First-principles data

Compound & Case & Method & Remark & Result \\
\hline
gaseous CoOCl & name: chlorooxocobalt & ωB97X-D3(BJ) & - & d(Co–O) 1.617 Å; d(Co–Cl) 2.131 Å; Cl–Co–O interatomic angle 180 deg \\
non-crystalline In–Ga–Zn oxide with [In]:[Ga]:[Zn] = 2:3:1 & In atom (with a share of the trapped electrons; neighbours O at 2.15, 2.17, 2.18, 2.22 and 2.31 Å; nearest metal Ga at 2.84 Å; 2.53 Å from the defect) at an O vacancy holding one H (charge -1; as H on metal; the missing O was bonded to 1 In and 2 Ga; nearest metals Ga at 1.6 Å, Ga at 2.2 Å, In at 2.5 Å, Ga at 2.7 Å and Ga at 3.5 Å) & LAK ΔSCF on r2SCAN geometries & not checked against measurements; a learned potential made the glass; it may ionize in a larger cell; metals trap two of the electrons, and in HSE06 such forms are almost never as stable as charge +1; without the cell's charged background, about 0.2 eV higher per unit of positive charge & In 3d binding energy relative to the average for indium in the defect-free film -0.14 eV \\